Simulation summary

Compound, Space group, Case, Method, Calculated band gap Eg [eV], observed
Cu2ZnSiS4, #82, in the Cu2ZnSiSe4 lattice, PBE, 0.7, "unstrained Cu2ZnSiS4 (orthorhombic, wurtzite-derived, Pmn21): band gap = 2.94 eV"
SrHfO3, Pm-3m, on the lattice of SrTiO3, r2SCAN, 4.6, "unstrained SrHfO3 (cubic perovskite, Pm-3m): band gap = 6.1 eV"
YPd3Ge, #99, -, PBEsol, 0.0, -
Si2GeO6, C222, -, PBE+D3, 4.5, -
Bi2Sb2Se3Te3, #8, -, WC, 0.2, -
RbYCdN2, #16, +2.4% (100) biaxial strain, r2SCAN, 0.5, -
CaF2, #62, -, PBE0@PBE, 10.4, CaF2 (Fm-3m): band gap = 12.1 eV (bulk)
CdHgZr2S6, #155, +1.6% (0001) biaxial strain, PBEsol, 0.6, -
La2RuAlO6, #123, under 6 GPa, LDA, 0.0, -
InGaAl2AsSb3, #6, "+2% [010] uniaxial strain, lateral dimensions fixed", r2SCAN, 0.4, -
Mg2PbSbBr3, P4/mmm, at 1 GPa, RPBE, 0.0, -
MnS, #119, -2% (001) biaxial strain, r2SCAN+rVV10, 1.9, -